formula & space group & system & functional & result \\
\hline
the gas-phase ligand exchange Zn(CH3)2 + Zn(C2H5)2 → Zn(C2H5)(CH3) + Zn(C2H5)(CH3) & - & - & ωB97X-D3(BJ) & Zn-C distance (reacting bond in the first reactant) 1.94 Å; Zn-C Mayer bond order (reacting bond in the first reactant) 1.01; Hirshfeld charge on the Zn in the first reactant 0.48 e; Zn-C distance (reacting bond in the second reactant) 1.96 Å; Zn-C Mayer bond order (reacting bond in the second reactant) 0.97; Hirshfeld charge on the Zn in the second reactant 0.48 e \\
gaseous ZnMe(NEtMe)⁺ & - & doublet, cation of: (ethylmethylamido)(methyl)zinc & ωB97X-D3(BJ) & Zn-C distance (center to ligand) 1.913 Å; Zn-N distance 1.953 Å; C-Zn-N angle 178 degrees \\
the transition state of the gas-phase protolysis Zn(CH3)2 + HI → Zn(CH3)I + CH4 & - & singlet path & ωB97X-D3(BJ) & Zn-C distance (breaking bond) 2.04 Å; Zn-C Mayer bond order (breaking bond) 0.76; H-I distance (breaking bond) 1.80 Å; H-I Mayer bond order (breaking bond) 0.61; Zn-I distance (forming bond) 2.91 Å; Zn-I Mayer bond order (forming bond) 0.32 \\
gaseous ZnEt2 & - & name: diethylzinc (DEZ) & ωB97X-D3(BJ) & Zn-C distance (center to ligand) 1.955 Å; C-Zn-C angle 180 degrees \\
gaseous Zn(nPr)⁻ & - & singlet, anion of: propylzinc & ωB97X-D3(BJ) & Zn-C distance (center to ligand) 2.162 Å \\
gaseous ZnMe(GeH3)⁻ & - & doublet, anion of: (germyl)(methyl)zinc & ωB97X-D3(BJ) & Zn-C distance 2.033 Å; Zn-Ge distance 2.490 Å; C-Zn-Ge angle 125 degrees \\
gaseous ZnMe(SMe) & - & name: (methanethiolato)(methyl)zinc & ωB97X-D3(BJ) & Zn-C distance (center to ligand) 1.936 Å; Zn-S distance 2.166 Å; C-Zn-S angle 180 degrees \\
gaseous Zn(CH2SiMe3)Cl & - & - & PBE0-D3(BJ) & Zn-C distance (centre to ligand) 1.908 Å; Zn-Cl distance (centre to ligand) 2.092 Å; intrinsic atomic orbital charge on the central Zn 1.24 e; Bader charge on the central Zn 0.93 e \\
the product complex of the gas-phase ligand exchange Zn(C2H5)2 + BH3 → ZnH(C2H5) + BH2CH2CH3 & - & singlet & ωB97X-D3(BJ) & Zn-C distance (bond that the reaction breaks) 3.04 Å; Zn-C Mayer bond order (bond that the reaction breaks) 0.00; B-H distance (bond that the reaction breaks) 1.30 Å; B-H Mayer bond order (bond that the reaction breaks) 0.60; Zn-H distance (bond that the reaction forms) 1.77 Å; Zn-H Mayer bond order (bond that the reaction forms) 0.37 \\
gaseous ZnEt2(py)⁻ & - & doublet, anion of: diethyl(pyridine)zinc & ωB97X-D3(BJ) & Zn-C distance (center to ligand) 2.026 Å; Zn-N distance 2.011 Å; C-Zn-C angle 135 degrees; C-Zn-N angle 113 degrees \\
gaseous ZnMe(OSiH3) & - & name: methyl(siloxo)zinc & ωB97X-D3(BJ) & Zn-C distance 1.919 Å; Zn-O distance 1.773 Å; C-Zn-O angle 178 degrees \\
Cu & Fm-3m & Zn-C pair (Zn on Cu's site and interstitial C), 108-site supercell & r2SCAN & Zn-C distance (in the most stable configuration found) 4.02 Å \\
gaseous ZnMe(hfac) & - & name: (hexafluoroacetylacetonato)(methyl)zinc & ωB97X-D3(BJ) & Zn-C distance (center to ligand) 1.941 Å; Zn-O distance (center to ligand) 1.984 Å; C-Zn-O angle 135 degrees; O-Zn-O angle 90 degrees \\
gaseous ZnEtI & - & name: ethyliodozinc & ωB97X-D3(BJ) & Zn-C distance (center to ligand) 1.945 Å; Zn-I distance 2.419 Å; C-Zn-I angle 180 degrees \\
gaseous ZnMe2(thf) & - & thf: tetrahydrofuran & PBE0-D3(BJ) & Zn-C distance (centre to ligand) 1.942 Å; Zn-O distance (centre to ligand) 2.422 Å; intrinsic atomic orbital charge on the central Zn 1.21 e; Bader charge on the central Zn 0.87 e \\
the gas-phase silylation Zn(C2H5)2 + Si2H6 → Zn(C2H5)(SiH3) + SiH3CH2CH3 & - & - & ωB97X-D3(BJ) & Zn-C distance (reacting bond in the first reactant) 1.96 Å; Zn-C Mayer bond order (reacting bond in the first reactant) 0.97; Hirshfeld charge on the Zn in the first reactant 0.48 e; Si-Si distance (reacting bond in the second reactant) 2.33 Å; Si-Si Mayer bond order (reacting bond in the second reactant) 0.95; Hirshfeld charge on the Si at the reaction site in the second reactant 0.2 e \\